## IrPd5Al6 in Immm
r²SCAN results
ε_1 at 633 nm: -7.5
imaginary dielectric function ε_2(633 nm): 3.9

## MgGa2Al in Pnma
r²SCAN results
Ga 4s orbital occupancy per atom: 1.2
band center ε_4s − E_F of occupied Ga states: -6.46 eV
Ga 4p orbital occupancy per atom: 2.4
band center ε_4p − E_F of occupied Ga states: -3.72 eV
Al 3p orbital occupancy per atom: 2.2
band center ε_3p − E_F of occupied Al states: -4.22 eV

## CaLa in Pmmn
r²SCAN results
ρλ product along the least favorable axis: 65.0 ×10⁻¹⁶ Ω m²

## SrSb3 in C2/m
r2SCAN+rVV10 results
Sr 4d contribution to N(E_F) in states per eV per Sr atom: 0.065
Sb 5s contribution to N(E_F) in states per eV per Sb atom: 0.018
Sb 5p contribution to N(E_F) in states per eV per Sb atom: 0.15

## Ca5As3 in P63/mcm
r2SCAN+rVV10 results
NN Ca–As separation: 2.90 Å

## TaNi2Te2Se in P21/m
r2SCAN+rVV10 results
average volume of nickel atoms by Bader partitioning: 12.5 Å3
average volume of tantalum atoms by Bader partitioning: 14.1 Å3
average volume of tellurium atoms by Bader partitioning: 31.9 Å3
average volume of selenium atoms by Bader partitioning: 26.8 Å3

## HfMn6Ga6 in Imm2
r²SCAN results
Hf 5d contribution to N(E_F) in states per eV per Hf atom: 0.57
Mn 3d contribution to N(E_F) in states per eV per Mn atom: 0.46
Ga 4s contribution to N(E_F) in states per eV per Ga atom: 0.030
Ga 4p contribution to N(E_F) in states per eV per Ga atom: 0.19

## YMo2SbO9 in C2/c
r²SCAN results
elastic constant C44: 34.2 GPa
elastic constant C55: 28.6 GPa
elastic constant C66: 30.9 GPa
elastic constant C15: -4.1 GPa
elastic constant C25: -1.3 GPa
elastic constant C35: -4.0 GPa

## Ca2IrPd3As4 in P-4m2
r²SCAN results
average volume of calcium atoms by Bader partitioning: 13.8 Å3
average volume of iridium atoms by Bader partitioning: 22.5 Å3
average volume of palladium atoms by Bader partitioning: 19.7 Å3
average volume of arsenic atoms by Bader partitioning: 19.7 Å3

## C15H13F in Cc
HSE results
calculated minimum direct band gap: 4.25 eV
calculated fundamental gap including spin–orbit effects: 4.23 eV

## GdSb3O9 in P21/m, recoil-free γ-ray resonance absorption by gadolinium-155
r²SCAN results
Gd isomer shift relative to the SmPd3 source: 0.56 mm/s
Gd quadrupole interaction eQV_zz: 4.26 mm/s
principal EFG component V_zz at the Gd site: 9.68 ×10²¹ V/m²
EFG asymmetry (Gd): 0.71

## Pt12Cu3Ga in P4/mmm
r²SCAN results
heat of formation: -0.21 eV atom⁻¹

## Al2CrS4 in Imma
r²SCAN results
average volume of aluminum atoms by Bader partitioning: 5.2 Å3
average volume of chromium atoms by Bader partitioning: 10.7 Å3
average volume of sulfur atoms by Bader partitioning: 26.6 Å3

## PbMnPaO6 in C2
r²SCAN results
Mn-projected spin moment magnitude from a calculation with spin-orbit coupling: 3.26 μ_B

## SrEuTe2 in R-3m
r2SCAN+rVV10 results
DOS at E_F: 0.099 per eV per atom

## Sc6CoCu in I4/mmm
r²SCAN results
net magnetic moment μ: 0.00 μ_B/atom